[DFT (r2SCAN)] NbMnGa (space group Imma, orthorhombic): C11 = 282 GPa, C12 = 62.6 GPa, C13 = 72.8 GPa, C22 = 284 GPa, C23 = 81.0 GPa, C33 = 284 GPa
[DFT (r2SCAN)] LiBa4Mo2N7 (space group P2/c, monoclinic): mh* normal to the bc plane = 6.6 mₑ, hole effective mass along [010] = 7.8 mₑ, mh* along c = 15 mₑ
[DFT (r2SCAN)] Y2O2(CN2) (space group P63/mmc, hexagonal): mean atoms-in-molecules (AIM) basin volume for Y = 12.8 Å^3, mean atoms-in-molecules (AIM) basin volume for C = 7.5 Å^3, mean atoms-in-molecules (AIM) basin volume for O = 14.0 Å^3, mean atoms-in-molecules (AIM) basin volume for N = 18.2 Å^3
[DFT (r2SCAN)] La3IrAl3Ge2 (space group P-62m, hexagonal), Mössbauer hyperfine parameters of 193Ir: δ(Ir) relative to metallic Ir = 0.72 mm/s
[DFT (r2SCAN)] ScMnCu4Al2 (space group P4/mmm, tetragonal): mean atoms-in-molecules (AIM) basin volume for Sc = 10.2 Å^3, mean atoms-in-molecules (AIM) basin volume for Mn = 11.8 Å^3, mean atoms-in-molecules (AIM) basin volume for Cu = 16.9 Å^3, mean atoms-in-molecules (AIM) basin volume for Al = 10.5 Å^3
[DFT (r2SCAN)] BiInSnO6 (space group P42nm, tetragonal): Bi 6s electron count per atom (filled states) = 1.0, VBM-referenced center of mass of the occupied Bi 6s partial DOS = -8.99 eV, Bi 6p electron count per atom (filled states) = 1.1, VBM-referenced center of mass of the occupied Bi 6p partial DOS = -4.03 eV, In 5s electron count per atom (filled states) = 0.5, VBM-referenced center of mass of the occupied In 5s partial DOS = -5.06 eV
[DFT (r2SCAN)] Pd6Cu5Zn (space group Cmmm, orthorhombic): ε1 at 633 nm = -8.5, optical dielectric constant (imaginary part, 633 nm) = 21
[r2SCAN shifted to the HSE06 gap] Y4N2Te2Se (space group C2/m, monoclinic): index of refraction for b-polarized light (589 nm) = 2.43, index of refraction at 589 nm for light polarized 32° from the c-axis = 2.94, refractive index for 589 nm light polarised at an angle of 16° to the a-axis = 3.15
[DFT (r2SCAN)] Mg2Pd6Cu (space group P42/mnm, tetragonal): ε″ (interband, 3 eV) = 11, ε″ (interband, 5 eV) = 5.8
[DFT (r2SCAN)] BaIn2Ga4 (space group Immm): Ba 5p electron count per atom (filled states) = 5.9, normalized first moment of the occupied Ba 5p projected density of states about EF = -13.70 eV, In 5s electron count per atom (filled states) = 1.1, normalized first moment of the occupied In 5s projected density of states about EF = -5.29 eV, In 5p electron count per atom (filled states) = 1.8, normalized first moment of the occupied In 5p projected density of states about EF = -3.24 eV
[DFT (r2SCAN)] CoRhIr (space group P3m1, trigonal): density of states at the Fermi energy including spin-orbit interaction = 1.16 per eV per atom, cohesive energy with SOC = 5.40 eV atom⁻¹
[DFT (r2SCAN)] BaPb3Ti4O12 (space group Pmm2, orthorhombic): hole effective mass along the a axis = 0.48 mₑ, mh* along c = 1.0 mₑ, hole effective mass along [010] = 6.4 mₑ
[r2SCAN+SOC] BaGeSe3 (space group P21/c, monoclinic): valence-band spin splitting Δv = 0.00 meV, spin-splitting parameter α of the valence band = 0.00 eV Å, energy separation of the spin-split conduction bands = 0.00 meV, spin-splitting coefficient α for conduction electrons = 0.00 eV Å
[r2SCAN+SOC] NaBiP4O12 (space group P21/c, monoclinic): SOC-corrected r2SCAN band gap = 4.45 eV
[r2SCAN+rVV10] Pb2AcPaSe6 (space group R3): mean atoms-in-molecules (AIM) basin volume for Pb = 26.9 Å^3, mean atoms-in-molecules (AIM) basin volume for Ac = 26.5 Å^3, mean atoms-in-molecules (AIM) basin volume for Pa = 20.4 Å^3, mean atoms-in-molecules (AIM) basin volume for Se = 37.4 Å^3
[r2SCAN+rVV10] ordered Ba0.5Ca0.5Te (space group P63/mmc, hexagonal): mean atoms-in-molecules (AIM) basin volume for Ba = 30.1 Å^3, mean atoms-in-molecules (AIM) basin volume for Ca = 15.2 Å^3, mean atoms-in-molecules (AIM) basin volume for Te = 51.5 Å^3